Computed values

r2SCAN+rVV10 gives K₂AgNbS₄ (potassium silver niobium sulfide) in Fddd a mean Bader basin volume (K) of 22.2 Å³, a mean Bader basin volume (Ag) of 22.1 Å³, a mean Bader basin volume (Nb) of 13.8 Å³ and a mean Bader basin volume (S) of 33.8 Å³.
r2SCAN meta-GGA predicts that MoAlB4 in Immm has an elastic constant (C11) of 610 GPa, an elastic constant (C12) of 134 GPa, an elastic constant (C13) of 92.5 GPa, an elastic constant (C22) of 607 GPa, an elastic constant (C23) of 127 GPa and an elastic constant (C33) of 412 GPa.
HSE06 hybrid DFT gives C₁₃H₁₁AgClN₃ in P1̄ a calculated band gap of 3.16 eV.
r2SCAN meta-GGA gives HfZr2Pt2 in P4/mbm a states at the Fermi level of 1.05 per eV per atom.
r2SCAN+U gives CuCd2F6 in P42/mnm a calculated band gap of 2.81 eV.
r2SCAN+rVV10 gives La₂U₂Se₇ (lanthanum uranium selenide) in Imm2 an energy above hull of 42 meV/atom, a cohesive energy of 5.48 eV/atom, a density of 7.58 g/cm³ and a formation energy with spin-orbit coupling of -1.897 eV/atom.
r2SCAN meta-GGA gives Sc₂TiP₃ (scandium titanium phosphide) in C2/m a bulk modulus of 115 GPa.
r2SCAN meta-GGA predicts that the Fe-Pt-Cu compound FePt₄Cu₃ in P4/mmm has a plasma frequency of 5.72 eV, a rms Fermi velocity of 7.59 ×10⁵ m/s, a resistivity times mean free path of 12.2 ×10⁻¹⁶ Ω m², a lowest plasma frequency of 5.31 eV, a highest plasma frequency of 5.92 eV and a resistivity times mean free path along best axis of 11.2 ×10⁻¹⁶ Ω m².
r2SCAN meta-GGA gives Cs₂Pb(SeO₃)₂ in R3̄m an electron mass (in the ab plane) of 0.41 m_e and an electron mass (along c) of 0.70 m_e.
r2SCAN meta-GGA gives Ca₃Al₂TiO₈ (calcium aluminum titanium oxide) in P2₁ an elastic constant (C46) of -1.9 GPa.
r2SCAN meta-GGA gives the Ce-Mn-Al compound CeMnAl₂ in Cmcm a mean Bader charge (Ce) of 0.90 e, a mean Bader charge (Mn) of -1.49 e and a mean Bader charge (Al) of 0.29 e.
r2SCAN+rVV10 predicts that C₁₆H₁₇NO₃S₂ in P1̄ has an electron effective mass of 2.80 electron masses.
r2SCAN meta-GGA predicts that LaSc2NiIr2Sn3 in Amm2 has an electrons per atom (filled shells, Sn 5p) of 2.9 and a band centre from the Fermi level (filled shells, Sn 5p) of -3.22 eV.
r2SCAN meta-GGA gives CuSiAsS in R3m a bulk over shear modulus of 1.86, a longitudinal sound speed of 5.78 km/s, a transverse sound speed of 3.24 km/s, a mean sound speed of 3.60 km/s, a Debye temperature of 402 K and a minimum lattice thermal conductivity of 0.96 W/(m K).
r2SCAN meta-GGA predicts that the V-Rh-Zn compound VRh₂Zn in Fm3̄m has a magnetisation of 0.20 T and a spin polarisation at Fermi level of 65 %.
r2SCAN meta-GGA predicts that SrSn₃O₄ (strontium tin oxide) in P6̄2c has an electrons per atom (filled shells, Sn 5s) of 1.4, a band centre from the valence band top (filled shells, Sn 5s) of -4.69 eV, an electrons per atom (filled shells, Sn 5p) of 1.4, a band centre from the valence band top (filled shells, Sn 5p) of -3.12 eV, an electrons per atom (filled shells, O 2p) of 5.1 and a band centre from the valence band top (filled shells, O 2p) of -3.50 eV.